Simulation summary

[PET-OMat-S (machine-learned potential)] HfRh2P2 [P-3m1, no. 164]: heat of formation = -0.95 eV/atom
[rev-vdW-DF2] Ti2Pt3S3Se7 [P3m1, no. 156]: heat of formation = -0.72 eV/atom